Calculated properties

Crystal, System, Theory, Remark, Result
an isolated pair of neutral Ni and Cs atoms, "lowest electronic state found, relative to the separate atoms", scalar-relativistic ωB97M-V, not checked against measurements, interaction energy (0.3 Å apart) 9306.1 eV; interaction energy (0.35 Å apart) 6251.7 eV; interaction energy (0.4 Å apart) 4391.4 eV; interaction energy (0.45 Å apart) 3108.1 eV; interaction energy (0.5 Å apart) 2216.8 eV; interaction energy (0.6 Å apart) 1209.6 eV
an isolated pair of neutral B and Bi atoms, "lowest electronic state found, relative to the separate atoms", scalar-relativistic CCSD(T), "not checked against measurements; lacks spin-orbit coupling, which matters here", interaction energy (1.4 Å apart) 8.732 eV; interaction energy (1.5 Å apart) 4.576 eV; interaction energy (1.6 Å apart) 1.860 eV; interaction energy (1.8 Å apart) -0.843 eV; interaction energy (2 Å apart) -1.678 eV
pair of neutral F and Cl atoms in vacuum, "lowest-energy electronic solution found, vs. two non-interacting atoms", scalar-relativistic ωB97M-V, not checked against measurements, interaction energy (0.35 Å apart) 1006.5 eV; interaction energy (0.4 Å apart) 728.9 eV; interaction energy (0.45 Å apart) 547.8 eV; interaction energy (0.5 Å apart) 421.9 eV; interaction energy (0.6 Å apart) 243.6 eV; interaction energy (0.7 Å apart) 134.3 eV
pair of neutral Zn and Mo atoms in vacuum, "lowest-energy electronic solution found, vs. two non-interacting atoms", scalar-relativistic PBE0, not checked against measurements, interaction energy (0.3 Å apart) 8045.2 eV; interaction energy (0.35 Å apart) 5416.9 eV; interaction energy (0.4 Å apart) 3750.9 eV; interaction energy (0.45 Å apart) 2676.8 eV; interaction energy (0.5 Å apart) 1971.5 eV; interaction energy (0.6 Å apart) 1056.7 eV
an isolated pair of neutral Tc and Ag atoms, "lowest electronic state found, relative to the separate atoms", scalar-relativistic PBE0, not checked against measurements, interaction energy (1.4 Å apart) 35.56 eV; interaction energy (1.5 Å apart) 23.47 eV; interaction energy (1.6 Å apart) 15.37 eV; interaction energy (1.8 Å apart) 6.024 eV; interaction energy (2 Å apart) 1.645 eV; interaction energy (2.2 Å apart) -0.346 eV
pair of neutral Be and Ba atoms in vacuum, "lowest-energy electronic solution found, vs. two non-interacting atoms", scalar-relativistic MP2, "not checked against measurements; less sure, as one determinant describes the pair poorly", interaction energy (0.5 Å apart) 519.1 eV; interaction energy (1.3 Å apart) 20.74 eV; interaction energy (1.4 Å apart) 14.77 eV; interaction energy (1.5 Å apart) 10.73 eV; interaction energy (1.6 Å apart) 7.996 eV; interaction energy (1.8 Å apart) 4.826 eV
an isolated pair of neutral Mn and Tl atoms, "lowest electronic state found, relative to the separate atoms", scalar-relativistic PBE0, "not checked against measurements; lacks spin-orbit coupling, which matters here", interaction energy (1.6 Å apart) 16.40 eV; interaction energy (1.8 Å apart) 7.009 eV; interaction energy (2 Å apart) 2.905 eV; interaction energy (2.2 Å apart) 0.881 eV; interaction energy (2.4 Å apart) -0.112 eV; interaction energy (2.6 Å apart) -0.530 eV
pair of neutral Be and Ni atoms in vacuum, "lowest-energy electronic solution found, vs. two non-interacting atoms", scalar-relativistic CCSD(T), not checked against measurements, interaction energy (0.8 Å apart) 43.39 eV; interaction energy (0.9 Å apart) 24.91 eV; interaction energy (1 Å apart) 14.47 eV; interaction energy (1.1 Å apart) 8.331 eV; interaction energy (1.2 Å apart) 4.556 eV; interaction energy (1.3 Å apart) 2.165 eV
pair of neutral Y and Tc atoms in vacuum, "lowest-energy electronic solution found, vs. two non-interacting atoms", scalar-relativistic ωB97M-V, not checked against measurements, interaction energy (1.3 Å apart) 40.13 eV; interaction energy (1.4 Å apart) 22.96 eV; interaction energy (1.5 Å apart) 12.28 eV; interaction energy (1.6 Å apart) 5.828 eV; interaction energy (1.8 Å apart) 0.152 eV; interaction energy (2 Å apart) -1.638 eV
an isolated pair of neutral Be and Ne atoms, "lowest electronic state found, relative to the separate atoms", scalar-relativistic LDA, not checked against measurements, interaction energy (0.6 Å apart) 80.16 eV; interaction energy (0.7 Å apart) 44.93 eV; interaction energy (0.8 Å apart) 25.35 eV; interaction energy (0.9 Å apart) 14.50 eV; interaction energy (1 Å apart) 8.494 eV; interaction energy (1.1 Å apart) 5.160 eV
pair of neutral S and Cd atoms in vacuum, "lowest-energy electronic solution found, vs. two non-interacting atoms", scalar-relativistic ωB97M-V, not checked against measurements, interaction energy (0.25 Å apart) 8194.8 eV; interaction energy (0.3 Å apart) 5461.2 eV; interaction energy (0.35 Å apart) 3779.1 eV; interaction energy (0.4 Å apart) 2645.4 eV; interaction energy (0.45 Å apart) 1902.4 eV; interaction energy (0.5 Å apart) 1405.6 eV
isolated neutral As–As atom pair, "lowest-energy electronic solution found, vs. two non-interacting atoms", scalar-relativistic ωB97M-V, not checked against measurements, interaction energy (0.6 Å apart) 975.1 eV; interaction energy (0.7 Å apart) 556.2 eV; interaction energy (0.8 Å apart) 315.2 eV; interaction energy (0.9 Å apart) 187.5 eV; interaction energy (1 Å apart) 116.0 eV; interaction energy (1.1 Å apart) 73.35 eV
pair of neutral Cl and Zn atoms in vacuum, "lowest-energy electronic solution found, vs. two non-interacting atoms", scalar-relativistic CCSD(T), not checked against measurements, interaction energy (1.1 Å apart) 45.65 eV; interaction energy (1.2 Å apart) 29.15 eV; interaction energy (1.3 Å apart) 18.02 eV; interaction energy (1.4 Å apart) 10.54 eV; interaction energy (1.5 Å apart) 5.609 eV; interaction energy (1.6 Å apart) 2.410 eV
pair of neutral Co and Cd atoms in vacuum, "lowest-energy electronic solution found, vs. two non-interacting atoms", scalar-relativistic Hartree-Fock, not checked against measurements, interaction energy (0.3 Å apart) 8228.2 eV; interaction energy (0.35 Å apart) 5539.3 eV; interaction energy (0.4 Å apart) 3854.1 eV; interaction energy (0.45 Å apart) 2777.9 eV; interaction energy (0.5 Å apart) 2032.0 eV; interaction energy (0.6 Å apart) 1068.7 eV
pair of neutral Zr and Ba atoms in vacuum, "lowest-energy electronic solution found, vs. two non-interacting atoms", scalar-relativistic r2SCAN, not checked against measurements; r2SCAN's free Zr atom has a configuration that isn't the lowest in CCSD(T), interaction energy (1.1 Å apart) 184.8 eV; interaction energy (1.2 Å apart) 125.5 eV; interaction energy (1.3 Å apart) 85.72 eV; interaction energy (1.4 Å apart) 57.94 eV; interaction energy (1.5 Å apart) 38.81 eV; interaction energy (1.6 Å apart) 25.84 eV
pair of neutral B and Ga atoms in vacuum, "lowest-energy electronic solution found, vs. two non-interacting atoms", scalar-relativistic CCSD(T), not checked against measurements, interaction energy (0.35 Å apart) 885.7 eV; interaction energy (0.4 Å apart) 642.6 eV; interaction energy (0.45 Å apart) 470.9 eV; interaction energy (0.5 Å apart) 345.0 eV; interaction energy (0.6 Å apart) 188.8 eV; interaction energy (0.7 Å apart) 109.7 eV
pair of neutral Kr and Ru atoms in vacuum, "lowest-energy electronic solution found, vs. two non-interacting atoms", scalar-relativistic PBE0, not checked against measurements, interaction energy (2.4 Å apart) 0.795 eV; interaction energy (2.6 Å apart) 0.389 eV; interaction energy (2.8 Å apart) 0.196 eV; interaction energy (3 Å apart) 0.100 eV; interaction energy (3.25 Å apart) 0.041 eV
an isolated pair of neutral C and Sc atoms, "lowest electronic state found, relative to the separate atoms", scalar-relativistic r2SCAN, not checked against measurements, interaction energy (0.1 Å apart) 9321.8 eV; interaction energy (0.125 Å apart) 6551.4 eV; interaction energy (0.15 Å apart) 4840.3 eV; interaction energy (0.2 Å apart) 2870.6 eV; interaction energy (0.25 Å apart) 1810.1 eV; interaction energy (0.3 Å apart) 1197.0 eV
pair of neutral Cr and Sr atoms in vacuum, "lowest-energy electronic solution found, vs. two non-interacting atoms", scalar-relativistic CCSD(T), not checked against measurements, interaction energy (0.35 Å apart) 4249.6 eV; interaction energy (0.4 Å apart) 2914.2 eV; interaction energy (0.45 Å apart) 2077.7 eV; interaction energy (0.5 Å apart) 1529.6 eV; interaction energy (0.6 Å apart) 872.5 eV; interaction energy (0.7 Å apart) 519.9 eV
pair of neutral Be and Rb atoms in vacuum, "lowest-energy electronic solution found, vs. two non-interacting atoms", scalar-relativistic MP2, not checked against measurements, interaction energy (0.35 Å apart) 934.7 eV; interaction energy (0.4 Å apart) 676.2 eV; interaction energy (0.45 Å apart) 495.5 eV; interaction energy (0.5 Å apart) 370.2 eV; interaction energy (0.6 Å apart) 220.2 eV; interaction energy (0.7 Å apart) 141.4 eV
an isolated pair of neutral B and In atoms, "lowest electronic state found, relative to the separate atoms", scalar-relativistic PBE0, not checked against measurements, interaction energy (1.5 Å apart) 4.449 eV; interaction energy (1.6 Å apart) 2.158 eV; interaction energy (1.8 Å apart) -0.434 eV; interaction energy (2 Å apart) -1.458 eV
isolated neutral Nb–Nb atom pair, "lowest-energy electronic solution found, vs. two non-interacting atoms", scalar-relativistic MP2, "not checked against measurements; far from CCSD(T), as second order isn't enough", interaction energy (1.4 Å apart) 16.23 eV; interaction energy (1.5 Å apart) 5.164 eV; interaction energy (1.6 Å apart) -1.645 eV; interaction energy (1.8 Å apart) -7.647 eV; interaction energy (2 Å apart) -10.12 eV
an isolated pair of neutral Li and Pd atoms, "lowest electronic state found, relative to the separate atoms", scalar-relativistic Hartree-Fock, not checked against measurements, interaction energy (0.8 Å apart) 63.72 eV; interaction energy (0.9 Å apart) 39.45 eV; interaction energy (1 Å apart) 24.56 eV; interaction energy (1.1 Å apart) 15.47 eV; interaction energy (1.2 Å apart) 9.889 eV; interaction energy (1.3 Å apart) 6.351 eV
an isolated pair of neutral He and Sr atoms, "lowest electronic state found, relative to the separate atoms", scalar-relativistic CCSD(T), not checked against measurements, interaction energy (3.5 Å apart) 0.078 eV; interaction energy (3.75 Å apart) 0.048 eV
an isolated pair of neutral Rb and Nb atoms, "lowest electronic state found, relative to the separate atoms", scalar-relativistic r2SCAN, not checked against measurements, interaction energy (1.3 Å apart) 59.95 eV; interaction energy (1.4 Å apart) 40.33 eV; interaction energy (1.5 Å apart) 27.21 eV; interaction energy (1.6 Å apart) 18.32 eV; interaction energy (1.8 Å apart) 8.179 eV; interaction energy (2 Å apart) 3.611 eV
an isolated pair of neutral Ca and Pb atoms, "lowest electronic state found, relative to the separate atoms", scalar-relativistic r2SCAN, not checked against measurements, interaction energy (0.3 Å apart) 9347.5 eV; interaction energy (0.35 Å apart) 6292.7 eV; interaction energy (0.4 Å apart) 4344.5 eV; interaction energy (0.45 Å apart) 3081.2 eV; interaction energy (0.5 Å apart) 2251.1 eV; interaction energy (0.6 Å apart) 1281.8 eV
pair of neutral Al and Hf atoms in vacuum, "lowest-energy electronic solution found, vs. two non-interacting atoms", scalar-relativistic MP2, "not checked against measurements; lacks spin-orbit coupling, which matters here; less sure, as one determinant describes the pair poorly", interaction energy (2 Å apart) 1.183 eV
pair of neutral Ca and Br atoms in vacuum, "lowest-energy electronic solution found, vs. two non-interacting atoms", scalar-relativistic CCSD(T), "not checked against measurements; less sure, as one determinant describes the pair poorly", interaction energy (1.2 Å apart) 59.70 eV
pair of neutral In and Hf atoms in vacuum, "lowest-energy electronic solution found, vs. two non-interacting atoms", scalar-relativistic LDA, not checked against measurements, interaction energy (0.4 Å apart) 7855.8 eV; interaction energy (0.45 Å apart) 5409.9 eV; interaction energy (0.5 Å apart) 3820.0 eV; interaction energy (0.6 Å apart) 2058.5 eV; interaction energy (0.7 Å apart) 1174.9 eV; interaction energy (0.8 Å apart) 686.9 eV
pair of neutral As and Ba atoms in vacuum, "lowest-energy electronic solution found, vs. two non-interacting atoms", scalar-relativistic r2SCAN, not checked against measurements, interaction energy (1.3 Å apart) 68.08 eV; interaction energy (1.4 Å apart) 46.01 eV; interaction energy (1.5 Å apart) 30.76 eV; interaction energy (1.6 Å apart) 20.32 eV; interaction energy (1.8 Å apart) 8.135 eV; interaction energy (2 Å apart) 2.170 eV
pair of neutral Rh and Ta atoms in vacuum, "lowest-energy electronic solution found, vs. two non-interacting atoms", scalar-relativistic MP2, "not checked against measurements; lacks spin-orbit coupling, which matters here; far from CCSD(T), as second order isn't enough", interaction energy (1.4 Å apart) 21.74 eV; interaction energy (1.5 Å apart) 9.238 eV; interaction energy (1.6 Å apart) 1.633 eV; interaction energy (1.8 Å apart) -5.487 eV; interaction energy (2 Å apart) -7.224 eV
pair of neutral F and W atoms in vacuum, "lowest-energy electronic solution found, vs. two non-interacting atoms", scalar-relativistic MP2, "not checked against measurements; lacks spin-orbit coupling, which matters here", interaction energy (0.8 Å apart) 161.7 eV; interaction energy (0.9 Å apart) 93.79 eV; interaction energy (1 Å apart) 54.16 eV; interaction energy (1.1 Å apart) 30.26 eV; interaction energy (1.2 Å apart) 15.55 eV; interaction energy (1.3 Å apart) 6.590 eV